First-principles data

SevenNet-l3i5 (machine-learned potential) gives trigonal Co2Zn2O2TeSe in P3m1, no. 156 (1 + 1 superlattice) a V/N of 18 A^3/atom.
EAM (force field) predicts that monoclinic PtAg2Au2 in P2/c, no. 13 (2 + 2 superlattice) has a V/N of 16 A^3/atom.